{"formula": "wurtzite AlN co-doped with Zn (25% of cation sites) and Ti (25% of cation sites)", "case": "fully relaxed, single Al24Zn12Ti12N48 SQS", "xc": "HSE06 on r²SCAN+rVV10 geometries", "remark": "this method missed its lab check", "calculated band gap Eg (counting any defect levels) [eV]": 2.26}